At the r²SCAN level, the interstitial-interstitial H–N complex in copper (Fm-3m) (108-site supercell, H–N distance 2.70 Å, 2 shared host neighbors, H coordinated by 6 Cu and N by 6 Cu) (remark: not checked against measurements) shows an E_b (positive if bound) of -0.023 eV.